{"formula": "Ba(110) on La2O3(0001) (A-type sesquioxide structure)", "xc": "r²SCAN+rVV10", "remark": "this method failed a lab check: a work of adhesion's change between two substrates", "interfacial cleavage energy [J/m^2]": 0.62, "metal–substrate work of adhesion W_a (not exceeding 2σ_metal) [J/m^2]": 0.62, "angle of contact [degrees]": 57}
{"formula": "KZnF₃(100) [Pm3̄m]/Rb₂Se₃(010) [Cmc2₁] interface", "xc": "r²SCAN+rVV10 with HSE06 band edges", "ΔE_v (KZnF₃ relative to Rb₂Se₃) [eV]": -2.66, "ΔE_c (KZnF₃ relative to Rb₂Se₃) [eV]": 2.18}
{"formula": "amorphous SiO₂/largely crystalline HfO₂ with an oxide layer of 3.6×10¹⁴ cations/cm², of which 50% are Al and 50% are Be", "xc": "r²SCAN with HSE06's opening", "remark": "a learned potential made the glass; this method failed its lab check", "computed slab energy gap (E_c − E_v) [eV]": 5.031}
{"formula": "HgCdTe₂(100) [P4̄m2] [zincblende (110)] grown on Al₂O₃(011̄2) [R3̄c]", "xc": "r²SCAN+rVV10", "work of separation (WoS) [J/m^2]": 0.53, "d_min (film–substrate) [Å]": 2.39, "interface dipole [eV]": 0.06}